Computed values

Task: estimate the HSE06 fit to orders, Monte Carlo result for Ni3O4 [Cmmm, No. 65] (transition: Néel).
Answer: T_N (HSE06, fit to magnetic configurations) 275 K